Simulation summary

## Hf<sub>24</sub>CrGe<sub>15</sub> (space group Imm2, No. 44)
r2SCAN meta-GGA results
largest local moment: 2.78 μB
saturation magnetization: 0.04 T
Fermi-level spin polarization magnitude: 2 %
energy of the lowest non-ferromagnetic order relative to the ferromagnetic state: 7 meV per magnetic atom

## Ba<sub>16</sub>LaMn<sub>7</sub>O<sub>32</sub> (space group C2/m, No. 12)
r²SCAN+U results
remark: the magnetic order is undecided
largest local moment: 2.68 μB
saturation magnetization: 0.00 T
energy of the lowest non-ferromagnetic order relative to the ferromagnetic state: -16 meV per magnetic atom